DFT results

[r²SCAN] Ag4TeSe (C2/c, No. 15): Im ε_inter at ħω = 3 eV = 12, Im ε_inter at ħω = 5 eV = 8.2
[r²SCAN] Hf2Au3 (I4/mmm): Im ε_inter at ħω = 3 eV = 11, Im ε_inter at ħω = 5 eV = 9.8